Computed values

* YZrF6 (yttrium zirconium fluoride) (Fm-3m), uniaxial [110] strain of +1.5%, laterally clamped: DFT-PBEsol wavenumber of the lowest-lying optical phonon at the Brillouin zone centre (negative if imaginary) 69.01 cm-1